gas-phase dissociation Si(nBu)Cl2⁻ → SiCl2⁻ + nBu / ωB97M-V//ωB97X-D3(BJ) (remark: not checked against measurements) / energy of dissociation at 0 K 3.04 eV
gas-phase dissociation SiEtF2⁻ → SiF2 + C2H5⁻ / ωB97M-V//ωB97X-D3(BJ) (remark: not checked against measurements) / energy of dissociation at 0 K 3.42 eV